Simulation summary

Compound	Symmetry	Case	Method	Remark	Result
wurtzite GaN	P63mc	Fe on Ga's site next to P on N's site, charge -1, spin 2, about Cs symmetry, nucleus: Ga with 4 N at 1.95 Å, 4.74 Å from the atom with the most spin	HSE06	the isotropic part lacks core polarization	smallest-magnitude principal value of the ⁶⁹Ga hyperfine tensor 10.2 MHz; ⁶⁹Ga A-tensor eigenvalue of intermediate magnitude 10.2 MHz; largest-magnitude principal value of the ⁶⁹Ga hyperfine tensor 12.6 MHz
aqueous Si-O scission with F⁻ as the etching species (SiF3-OSiH3 cluster for SiO2)	-	without additional explicit water molecules, etchant 1 mol L⁻¹, associative route	ωB97M-V/SMD//B3LYP-D4	this method missed its lab check; the change with temperature is unreliable; rough, as its top isn't a saddle; with so few waters the barrier may be far off	ΔG‡(80 °C, largest rise from reactants or any earlier minimum) 147.2 kJ/mol; base-10 logarithm of the per-bond Eyring rate in s⁻¹ at 80 °C and an etchant concentration of 1 mol L⁻¹ -8.9
tetragonal SrTiO3	I4/mcm, no. 140	Rh incorporated on the Ti sublattice, N↑ − N↓ equivalent to 2 μB at q = +1 and 1 μB at q = 0	r2SCAN	depends on the cell's size; may include a distortion of the host itself; such values missed their lab check	E_rel (q = +1, from the q = 0 geometry) 0.68 eV; dimensionless Huang–Rhys coupling constant S for the defect relaxing in charge state +1 from its charge 0 geometry 13; ħω_eff, charge state q = +1, along the +1/0 configuration coordinate 37 meV; E_rel (q = 0, from the q = +1 geometry) 0.74 eV; dimensionless Huang–Rhys coupling constant S for the defect relaxing in charge state 0 from its charge +1 geometry 14; ħω_eff, charge state q = 0, along the +1/0 configuration coordinate 39 meV
the aqueous cleavage of the Mo-O bond of MoO2(OH)-OMoO2OH (a cluster model of MoO3) by water	-	1 further explicit water, in pure water, hydrolysis	LC-ωPBE-D3(BJ)/SMD//B3LYP-D4	this method missed its lab check; includes the metal's uptake of water; the metal may hold too few waters; forms with a further bridge, which can be much lower, were left out	ΔG(separated reactants → reactant complex) at 25 °C 3.1 kJ/mol; Gibbs energy of the transition state relative to the separated reactants (Mo-O breaks and 2 H transfers, 25 °C) 36.8 kJ/mol; relative Gibbs energy of the post-reaction complex (25 °C, separated reactants as zero) 23.8 kJ/mol
sublimation 2 Ho(O2CtBu)3(s) → Ho2C30H54O12(g)	-	chain structure, space group P63/m, an ordered model of a disordered crystal	rev-vdW-DF2	this method missed its lab check on differences between like compounds; probably too high, as the crystal has no thermal expansion or disorder; the volume may be wrong, to judge by measurements; a very soft mode may overstate the entropy and pressure	sublimation entropy ΔS_sub at 298 K and 1 bar 347 J/(mol K)
CH3CHI/Ru(0001) with 1.9 EtCp nm⁻² preadsorbed	-	slab area 1.59 × 10⁻¹⁴ cm² per cell	RPBE//rev-vdW-DF2	the same calculation in rev-vdW-DF2 missed its lab check on clean surfaces	energy of formation from CH4(g), HI(g) and H2(g) 3.64 eV
amorphous oxide with a metal composition of In:Ga:Zn = 1:1:2	-	O atom (bonded to 1 Ga and 3 Zn; 2.94 Å from the defect) at an O vacancy (charge 0; the missing O was bonded to 1 In, 1 Ga and 2 Zn; nearest metals Zn at 1.8 Å, In at 1.9 Å, Zn at 1.9 Å, Ga at 2.5 Å and Zn at 3.4 Å)	HSE06 on r²SCAN geometries	such values missed their lab check; a learned potential made the glass; the sign means little, as η is near 1	nuclear quadrupole coupling constant C_Q of ¹⁷O 3.07 MHz
V_O defect in the interface region of a-HfO2 on a-SiO2	-	1.3 Å into the amorphous HfO2 from interface 2, total charge 0, reaction: the O vacancy + H2 → 2 H on its cations	r²SCAN+rVV10	one path at one site in one model; not checked against measurements	forward reaction barrier 0.09 eV; Ea,rev 2.28 eV; reaction energy (negative = exothermic) -2.19 eV